{"compound": "an O vacancy near the interface of HfO2 on In-terminated InP(001)", "system": "3.3 Å into the amorphous HfO2 from interface 1, the upper cation-terminated (001) face of InP against HfO2, at a site bonded to 4 Hf", "method": "HISS", "remark": "one site in one model; shallow levels aren't counted; a lower structure may be missing", "stable charge state q for EF anywhere in the InP band gap [e]": 2}